Calculated properties

At the DFT-r2SCAN level, F at the O position next to Fe at the Ga position in β-gallium oxide in C2/m, No. 12 (most stable geometry for each charge state) (remark: the supercell may bias an open shell's anisotropy; not checked against measurements) shows a slope of the defect formation energy versus biaxial strain in the (001) plane (tensile positive) for charge state 0 of -94 meV/% and a ∂E_form/∂ε for [100] uniaxial loading with free lateral relaxation, tensile strain positive, charge 0 of -7 meV/%.